Within PBEsol on r2SCAN+rVV10 geometries, a vacuum-separated HfO2 (001) slab containing 6 cation layers and constructed from the monoclinic structure (space group P21/c) (2×1 cell, bare, doped with 2 N for O and 1 O vacancy per 53 Å² cell, dopants in the second cation layer) (remark: not checked against measurements) is found to have a solution energy (taking up NH3 and giving off H2O) of 3.032 eV per N and a change on doping in the vacuum-level step (face near the dopants minus far face) of -0.16 eV.